GLLB-SC gives GeIBr2 (C2/m) (remark: doubtful) a mean electron effective mass of 1.32 m_e.

DFT (PBEsol) gives Ti3Co4 (I4/mmm) a transverse speed of sound in a polycrystal of 3.061 km/s and an elastic Debye temperature of 439.1 K.

hybrid DFT (HSE06) gives LaIr2Sn2 (I4/mmm) a theoretical band gap of 0.00 eV.

PET-OMAD-S+D3(BJ) (machine-learned potential) predicts that SiH8 (I-4m2) (pressurized to 0.5 GPa) (remark: without LO-TO splitting) has a highest zone-center phonon frequency of 4084 cm-1.

AM05 gives FePtCu (Imm2) (FM configuration) a density of states within about 0.4 eV of the Fermi level of 0.639 states/eV per atom, a spin polarisation near the Fermi level of -45.62 % and a largest spin moment on one atom of 2.829 μB.

DFT (r2SCAN) predicts that Ba2AgMg4Al3 (P-4m2) has a density of states within about 0.2 eV of the Fermi level of 0.527 states/eV per atom.

DFT (r2SCAN) gives Ga4AlBAs6 (P3m1) a density of 4.975 g/cm³, a mean distance to the nearest neighbour of 2.355 Å, a lattice constant a of 3.917 Å, a lattice constant c of 19.25 Å and a mean distance from the As site to its first shell of neighbours of 2.400 Å.

GFN1-xTB (tight binding) predicts that Ag4CuCl5 (R3m) (under biaxial strain of +2.4% in the (0001) plane, other dimensions fixed) has a mean electron effective mass of 0.85 m_e.

HSE06+D3(BJ) gives C8H12O4 (P-1) (at 2 GPa) (remark: without LO-TO splitting) a highest zone-center phonon frequency of 3685 cm-1.

SCAN0 gives ordered Cd0.8Zn0.2Se (I-4) (under biaxial strain of -3.6% in the (001) plane, other dimensions fixed) a theoretical smallest direct gap of 2.593 eV.

hybrid DFT (HSE06) predicts that Sn2SiC (R3m) has a formation energy of 0.52 eV/atom.

hybrid DFT (HSE06) gives CsRbAg6Te4 (C2/m) (-1.6% uniaxial strain along [001]) a theoretical smallest direct gap of 2.902 eV, an energy relative to the unstrained cell of 0.376 meV/atom and a uniaxial stress, positive in tension of -0.186 GPa.

DFT (r2SCAN) gives K2PbZn2S4 (C2/m) a formation energy of -1.05 eV/atom.

rMS-RPBEl gives NbAl2Co (I4/mmm) (spins ferromagnetic) a net magnetic moment of 0.33 μB/atom.

B3PW91 predicts that LuGaH4F2 (I4/mmm) has a theoretical band gap of 3.59 eV.

SevenNet-0 (machine-learned potential) gives YPdAu4 (Cmcm) (remark: doubtful: it relaxed to a cell whose proportions differ from the given one's by over 8%) an energy relative to the R3m structure of -7.82 meV/atom.

PET-OMAD-S (machine-learned potential) predicts that SnPbSe2 (P4/mmm) has a formation energy of -0.48 eV/atom.

rSCAN gives Mg2TaO3 (P-3m1) a density of states within about 0.2 eV of the Fermi level of 0.141 states/eV per atom.

optPBE-vdW predicts that Ti9Al3CN2 (P-3m1) (remark: doubtful: it includes the strain energy of another functional's geometry) has a formation energy of -0.87 eV/atom.

DFT (r2SCAN) gives Zr6GaN (R-3) a volume of 19.8 Å³/atom.

PBEsol+DMFT predicts that LaMnIn5 (P4/mmm) (under biaxial strain of +1% in the (100) plane, other dimensions fixed) has a largest lasting moment of a d shell in the paramagnet of 2.986 μB and a largest instantaneous moment of a d shell of 3.247 μB.

DFT (r2SCAN) predicts that Fe3InCd2 (P4/mmm) has a formation energy of 0.31 eV/atom.

EAM (force field) gives CoCu6 (R-3m) a shear modulus (Hill average) of 51.36 GPa, a Young's modulus (Hill average) of 136.8 GPa, an elastic constant C11 of 229.8 GPa, an elastic constant C12 of 102.2 GPa, an elastic constant C13 of 80.81 GPa and an elastic constant C33 of 237.8 GPa.

DFT (PBEsol) predicts that NbWGe2Si2 (C2/m) (pressurized to 5 GPa) has a volume of 14.3 Å³/atom.

DFT (r2SCAN) predicts that ordered YSc0.5In0.5N2 (I-4m2) has a volume of 13.4 Å³/atom.

DFT (PBEsol) gives FePdS2 (P-6m2) (pressurized to 4 GPa) a lattice constant a of 3.010 Å, a density of 6.619 g/cm³, a mean distance to the nearest neighbour of 2.223 Å, a shortest distance from Pd to its first shell of neighbours of 2.247 Å, a longest distance from Pd to its first shell of neighbours of 2.247 Å and a change in volume of -3.345 %.

vdW-DF2 predicts that ZrNi2Hg3 (P6/mmm) has a volume of 21.2 Å³/atom.

PET-MAD-S 1.6 (machine-learned potential) predicts that CaSnTe2 (P4/mmm) has a formation energy of -1.10 eV/atom.

DFT (PBEsol) predicts that Fe6Pt3PdNi2 (P4/mmm) (remark: without LO-TO splitting) has a highest zone-center phonon frequency of 281 cm-1.

DFT (PBEsol) gives Zr5Sb4 (P6_3/mcm) a density of states within about 0.4 eV of the Fermi level of 0.590 states/eV per atom.

PET-OMat-S (machine-learned potential) gives La2FeCuGe2 (P-6m2) an elastic constant C44 of 36.05 GPa, a Poisson's ratio (Hill average) of 0.286, a longitudinal speed of sound in a polycrystal of 4.099 km/s, a transverse speed of sound in a polycrystal of 2.246 km/s and an elastic Debye temperature of 265.5 K.

GFN1-xTB (tight binding) gives Ag9Cu (Pmmm) (remark: without LO-TO splitting) a highest zone-center phonon frequency of 165 cm-1.